According to DFT (r2SCAN), a Zn atom (bonded to 5 O; 2.47 Å from the defect) at interstitial H (charge -1; as a hydroxyl; nearest metals Zn at 2.4 Å, Zn at 2.4 Å, Zn at 2.5 Å, In at 2.7 Å and Ga at 2.8 Å) in InGaZnO4 with an amorphous structure (remark: such values missed their lab check; a learned potential made the glass; metals trap two of the electrons, and in HSE06 such forms are almost never as stable as charge +1; includes a lasting rearrangement of the glass) has a ⁶⁷Zn quadrupole coupling constant (C_Q) of 22.3 MHz and an asymmetry ηQ of the quadrupole coupling tensor of 0.34.
According to DFT (r2SCAN), a Zn atom (bonded to 4 O; 2.49 Å from the defect) at an O vacancy (charge +2; the missing O was bonded to 4 Zn; nearest metals Zn at 2.4 Å, Zn at 2.5 Å, Zn at 2.5 Å, Zn at 2.6 Å and Zn at 2.8 Å) in amorphous indium-zinc oxide (1:3 In:Zn) (remark: such values missed their lab check; a learned potential made the glass) has a ⁶⁷Zn quadrupole coupling constant (C_Q) of 43.0 MHz and an asymmetry ηQ of the quadrupole coupling tensor of 0.42.
At the DFT (r2SCAN) level, a Zn atom (bonded to 4 O; 2.46 Å from the defect) at interstitial H (charge -1; as a hydroxyl; nearest metals Ga at 2.4 Å, Zn at 2.5 Å, Zn at 2.6 Å, Zn at 2.7 Å and Ga at 2.9 Å) in amorphous mixed oxide of indium, gallium and zinc in the atomic proportions 1:3:6 (remark: such values missed their lab check; a learned potential made the glass; metals trap two of the electrons, and in HSE06 such forms are almost never as stable as charge +1; includes a lasting rearrangement of the glass) shows a ⁶⁷Zn quadrupole coupling constant (C_Q) of 20.7 MHz and an asymmetry ηQ of the quadrupole coupling tensor of 0.55.
At the LAK on r2SCAN geometries level, a Zn atom (bonded to 4 O at 1.90 to 2.04 Å) (the higher in coupling of 2 such) in amorphous mixed oxide of indium, gallium and zinc in the atomic proportions 1:1:4 (quenched structure 1, no defects) (remark: such values missed their lab check; a learned potential made the glass) shows a ⁶⁷Zn quadrupole coupling constant (C_Q) of 20.2 MHz.